Compound	Symmetry	System	Method	Remark	Result	experimental value
AgRhF4	P2_1/c	neutral point defect V_{Rh}, vs. pure elements, 24 atoms/cell	DFT (PBEsol)	doubtful	formation energy 1.95 eV	-
InAl3P3As	R3m	neutral In vacancy, 32-atom cell	PBEsol+SOC	doubtful: the moment doesn't fit the electron count, so bands are partly filled on this k-mesh	net spin moment of the cell 0.775 μB; largest spin moment on one atom 0.248 μB; largest orbital moment on one atom, in size 0.000 μB	-
AgInSe2	R-3m	Pt substituting for In, 1 in 7	hybrid DFT (HSE06)	-	theoretical widest gap near the Fermi level 0.250 eV; theoretical gap between filled and empty levels 0.000 eV	undoped AgInSe2 (I-42d): band gap = 1.2 eV
Ta2BP	P6_3/mmc	(11-20) facet, film thickness 8.3 Å	vdW-DF2	-	density of states within about 0.2 eV of the Fermi level 0.585 states/eV per atom	-
HfNi8	I4/mmm	-	PET-OMat-S (machine-learned potential)	-	formation energy -0.19 eV/atom	-
Pt2BiTe3	P-3m1	neutral point defect Pt_{Te}, 36 atoms/cell	DFT (r2SCAN)	-	density of states within about 0.4 eV of the Fermi level 0.384 states/eV per atom	-
lithium aluminum diselenide (LiAlSe2)	I-42d	(110) facet, film thickness 6.2 Å	DFT-LDA	-	ionization potential 6.10 eV	-
TaNiTe2	Pmna	sheet, 2 layers	r2SCAN+D3(BJ)	-	theoretical band gap 0.00 eV	-
Sc5ZrRh4	P4/mmm	(110) facet, film thickness 9.0 Å	hybrid DFT (HSE06)	-	work function 3.83 eV	-
Hf2Zr2CN	C2	-	OFR2	-	density of states within about 0.4 eV of the Fermi level 0.491 states/eV per atom	-
Ir2Ni12CuAg	Cmmm	-	MACE-MPA-0 (machine-learned potential)	-	transverse speed of sound in a polycrystal 2.800 km/s; elastic Debye temperature 408.4 K	-
A15 Ta3Au	Pm-3n	point defect Ge_{Au}, substitution level 1/8	PET-OMat-S (machine-learned potential)	-	substitution energy -0.59 eV	-
BaCu2Si	Pmmn	neutral point defect Cu_{i}, vs. pure elements, 32 atoms/cell	DFT-LDA	doubtful: it includes the strain energy of another functional's geometry	formation energy 1.36 eV	-
Ca5Hg3	Fmmm	-	AM05	-	density of states within about 0.4 eV of the Fermi level 0.859 states/eV per atom	-
SbN2F5	Immm	point defect As_{N}, substitution level 1/8	MACE-MPA-0+D3(BJ) (machine-learned potential)	-	substitution energy 2.36 eV	-
Ba2CaYTe4	P2/m	neutral point defect V_{Te} (next to 3 Ba, 2 Ca and 1 Y), 32 atoms/cell	DFT (PBEsol)	-	density of states within about 0.4 eV of the Fermi level 0.393 states/eV per atom	-
RhCoNiAl3	P4mm	(110) surface, 8.2 Å film	DFT (PBEsol)	-	mean distance to the nearest neighbour 2.434 Å; distance between the film's outermost nuclei 6.394 Å; shortest distance between two atoms 2.347 Å	-
BaGa2Ge2	Cmcm	neutral point defect Ge_{i}, vs. pure elements, 30 atoms/cell	r2SCAN+SOC	doubtful: it includes the strain energy of another functional's geometry	formation energy 2.02 eV	-
KRuPb2O6	P2_1/c	(010) facet, film thickness 6.3 Å	PBEsol+DMFT	-	theoretical band gap 0.00 eV	-
Ga4SiO8	C2/m	(001) facet, film thickness 22.6 Å	DFT (r2SCAN)	-	electron affinity 5.11 eV	-
Ge2SiC	Pm	-	DFT (r2SCAN)	-	lattice constant a 6.258 Å; lattice constant b 3.535 Å; lattice constant c 8.655 Å	-
YHfN2	R-3m	(11-20) facet, film thickness 8.2 Å	MVS	-	density of states within about 0.2 eV of the Fermi level 0.458 states/eV per atom	-
HfZrMn2Rh2Ge2	P-4m2	-	SevenNet-l3i5 (machine-learned potential)	-	volume 14.9 Å³/atom	-
Sc2NiAl8	P4/mmm	-	hybrid DFT (HSE06)	-	density of states within about 0.4 eV of the Fermi level 0.265 states/eV per atom	-
Ta5W	P4/mmm	-	r2SCAN+SOC	-	volume 17.6 Å³/atom	-
Ag12In6Sn	R-3	neutral In vacancy, 38-atom cell	SOGGA	-	density of states within about 0.4 eV of the Fermi level 0.348 states/eV per atom	-
Ti2Co3Al	Cmmm	(100) facet, film thickness 4.1 Å	DFT (r2SCAN)	doubtful	density of states within about 0.2 eV of the Fermi level 0.798 states/eV per atom; spin polarisation near the Fermi level -17.76 %; largest spin moment on one atom 1.219 μB	-
Sc3Pt2Sn3	P-62m	(10-10) facet, film thickness 12.8 Å	DFT (r2SCAN)	-	mean distance to the nearest neighbour 2.771 Å; distance between the film's outermost nuclei 11.18 Å; shortest distance between two atoms 2.698 Å	-
Y3Pt2PdIn2Sn	Amm2	(010) facet, film thickness 6.6 Å	optB88-vdW	doubtful	density of states within about 0.2 eV of the Fermi level 0.947 states/eV per atom	-
Sc4GaTe2Se	P2/m	neutral point defect Te_{i}, vs. pure elements, 32 atoms/cell	vdW-DF-C09	doubtful: it includes the strain energy of another functional's geometry	formation energy 1.71 eV	-
ZrFeSb	P63mc	(11-20) surface, 6.5 Å film	DFT (PBEsol)	-	surface energy 1.75 J/m2	-
TaCo8	I4/mmm	-	PET-OMat-S (machine-learned potential)	-	elastic constant C44 122.7 GPa; Poisson's ratio (Hill average) 0.303; longitudinal speed of sound in a polycrystal 5.364 km/s; transverse speed of sound in a polycrystal 2.853 km/s; elastic Debye temperature 420.5 K	-